DFT results

Within band alignment (HSE06, as a correction to r2SCAN+rVV10), the (001) surface of Zr2Br6Cl (space group C2/m) (against: TiO2) is found to have a barrier for electrons from rutile TiO2 by HSE06 at the most stable face of 0.65 eV, a barrier for holes from rutile TiO2 by HSE06 of -2.84 eV and a limiting barrier from rutile TiO2 by HSE06 of -2.84 eV.